When the initial uptake of tricarbonyl(cycloheptatriene)molybdenum after the inhibitor acetic acid (100 Pa; a full layer wherever it stays) on bare TiN(100) surface versus an amorphous Al2O3 surface with 7.2 OH per nm² (precursor at 10 Pa) is calculated with transition-state theory on r2SCAN+rVV10 (no better than guessing on published processes) (remark: this method missed its lab check on sticking probabilities; first steps on ideal surfaces, not a film's selectivity; one patch of a glass that a learned potential made; the slab has a lower form; this approach missed its lab check on selectivity; uptake on Al2O3 is rough; uptake on TiN(100) may be too low), the base-10 logarithm of the TiN(100)-to-Al2O3 uptake rate ratio at 150 °C is -30.4, the base-10 logarithm of the TiN(100)-to-Al2O3 uptake rate ratio at 250 °C is -25.1 and the base-10 logarithm of the TiN(100)-to-Al2O3 uptake rate ratio at 350 °C is -21.4.